MoZn2 intermetallic [Cmcm] by PET-OMat-S (machine-learned potential) -> ΔH_f 0.1 eV/atom
Li8TeSe3O16 [P2] by DFT (PBEsol) -> ΔH_f -1.5 eV/atom
Fe3Co4Sn [P4/mmm] by TM (remark: doubtful: it includes the strain energy of another functional's geometry) -> ΔH_f -0.1 eV/atom
K3In2Br5 (potassium indium bromide) [I4/mmm] by HSE06 hybrid DFT (remark: doubtful: it includes the strain energy of another functional's geometry) -> ΔH_f -1.5 eV/atom